First-principles data

Q: What does HSE06 give for a (110) slab of rock-salt ScSe (thickness t = 15.3 Å)?
A: The calculated bandgap energy is 0.00 eV.

Q: What does HSE06 give for AlAs2Ga3N2 (P1)?
A: The calculated bandgap energy is 0.00 eV.

Q: What does PBEsol give for a (100) slab of La2MgN2 (I4/mmm) (thickness t = 9.3 Å)?
A: The calculated bandgap energy is 0.00 eV.

Q: What does HSE06 give for SSeSr3Te (P2/m)?
A: The calculated bandgap energy is 2.72 eV.